DFT results

* wurtzite GaN in P63mc, Li on Ga's site next to interstitial H, charge +1, spin 1, about Cs symmetry, nucleus: N with 3 Ga at 1.95 to 1.99 Å and 1 Li at 2.05 Å, with the most spin, mean of 2 alike: DD-PBE0 on HSE06 geometries isotropic part of the nitrogen-14 hyperfine tensor 10.3 MHz, nitrogen-14 anisotropic hyperfine parameter (A∥ − a)/2 16.0 MHz, ¹⁴N quadrupole coupling constant e²qQ/h 3.78 MHz, Voronoi spin population of the atom 0.683 electrons